Pd7B4 (space group P21/c) | r2SCAN | net magnetic moment 0.00 μB/atom
C14 HfAl2 (space group P63/mmc) | PBEsol | density 7.61 g/cm³ | energy above competing phases -28 meV/atom | states at Fermi level 0.30 per eV per atom; vs experiment: density = 7.532 g/cm³ (X-ray)
Ti2Si (space group P63/mmc) | r2SCAN | shear modulus 94 GPa | Young's modulus 233 GPa
orthorhombic Au2Cu6Pt4Y (space group #71), (011) face | r2SCAN | surface energy 1.49 J/m2
tetragonal B4Co4Sc (space group #137) | r2SCAN | formation energy -0.44 eV/atom
trigonal tungsten hemiboride (space group #154), hydrogen in an interstitial position (H_i) | r2SCAN | binding energy of one added H atom -0.86 eV | volume that one added H atom takes up 2.5 Å³ | change of the cell's net moment with one H atom added 0.00 μB
hexagonal CGe3Nb3V2 (space group #193), (11-22) face | r²SCAN+rVV10 | work function 4.35 eV
monoclinic CsFO3Te (space group #14) | r²SCAN+rVV10 | volume 19.8 Å³/atom
orthorhombic As23Ga23Sn2 (space group #25) | HSE06 | calculated band gap 0.65 eV
orthorhombic germanium(IV) selenide (space group #24), (011) face | r²SCAN+rVV10 | surface energy 0.26 J/m2
tetragonal Cd4Cu2InS8Zn (space group #111) | r2SCAN | volume 22.5 Å³/atom
monoclinic Cu2GaO4Sc (space group #10) | HSE06 | calculated band gap 2.91 eV
orthorhombic rhodium orthophosphate (space group #63) | r2SCAN | calculated least direct gap 1.06 eV
tetragonal NiPt5TaV (space group #123) | r2SCAN | density 17.80 g/cm³ | cohesive energy 6.30 eV/atom | states at Fermi level 0.303 per eV per atom
trigonal F9MnSb (space group #147) | r²SCAN+rVV10 | bulk modulus 23 GPa
γ2-AuZn3, (110) face | r2SCAN | surface energy 1.00 J/m2